Simulation summary

transition-state theory on r²SCAN+rVV10 gives the reaction [C4H9S]* + Si2Cl6 → Cl* + [C4H9S]Si(SiCl3)Cl2 at a full inhibitor layer of butanethiol (bound by BuSH → C4H9S* + ½ H2; 5.6 per nm²), less one molecule per cell, on bare (100) face of TiN (1.78 nm² cell, gas at 10 Pa) (remark: not checked against measurements; other bonds change too; the reference layer relaxed to a lower form; with estimated vibrations) a log10 of the reverse rate constant in s⁻¹ at 400 °C of 0.9.

transition-state theory on r²SCAN+rVV10 gives the reaction HfCl4 → HfCl3* + Cl* at a full inhibitor layer of aniline (bound by aniline → C6H6N* + ½ H2; 4.0 per nm²) on (2×2) oxygen-covered Ru(0001) surface (¼ ML in threefold hcp sites) (1.76 nm² cell, gas at 10 Pa) (remark: not checked against measurements; an inhibitor lifts off the surface, over an unknown barrier; from a constrained structure, not a true saddle; includes a rearrangement of the surface; other bonds change too; the inhibitors move aside, over an unknown barrier; the top may be a constrained point on the way into the layer; with estimated vibrations) a log10 of the reverse rate constant in s⁻¹ at 250 °C of 2.0.

transition-state theory on optB88-vdW//r²SCAN+rVV10 predicts that the reaction Al(iBu)3 → C12H26Al* + H* (by C-H scission; Al(iBu)3 = triisobutylaluminium) at a full inhibitor layer of aniline (bound by aniline → C6H6N* + ½ H2; 5.4 per nm²) on bare Cu(111) (1.48 nm² cell, gas at 10 Pa) (remark: not checked against measurements; a surface atom is drawn up, over an unknown barrier; an unconfirmed saddle; other bonds change too; with estimated vibrations) has a log10 of the reverse rate constant in s⁻¹ at 250 °C of 6.1.

transition-state theory on ωB97M-V//r²SCAN+rVV10 predicts that the reaction O-H* + SiMe2(C2H4CF3)(NMe2) → O-SiMe2(C2H4CF3)* + HNMe2 (SiMe2(C2H4CF3)(NMe2) = (dimethylamino)dimethyl(3,3,3-trifluoropropyl)silane) on amorphous Al2O3 surface bearing 7.2 OH groups per nm² (1.11 nm² cell, gas at 10 Pa) (remark: r2SCAN+rVV10 missed its lab check on sticking probabilities; a higher saddle may lie on the way; one patch of a glass that a learned potential made; the saddle covers only part of the step; the slab has a lower form) has a log10 of the reverse rate constant in s⁻¹ at 250 °C of -3.0.

transition-state theory on rev-vdW-DF2//r²SCAN+rVV10 gives the reaction MoCl5 → MoCl4* + Cl* at a full inhibitor layer of pyridine (bound by pyridine → C5H4N* + ½ H2; 5.2 per nm²) on clean distorted cubic-phase TaN(100) (1.54 nm² cell, gas at 10 Pa) (remark: not checked against measurements; a product has no bond to the surface, and might desorb; each molecule is taken to wait as the bound ion; from a constrained structure, not a true saddle; its electronic state is in doubt; the ideal slab's distortion is peculiar to this cell; the reference layer relaxed to a lower form; with estimated vibrations) a log10 of the reverse rate constant in s⁻¹ at 400 °C of 12.3.